Crystal & Space group & Theory & Remark & Maximum zone-center phonon frequency (no LO-TO splitting) [cm^-1] \\
\hline
KAg$_2$ & Imma & r2SCAN & without LO-TO splitting & 139 \\
Co$_4$HfTiSi$_4$ & Cmmm & PBEsol & without LO-TO splitting & 549 \\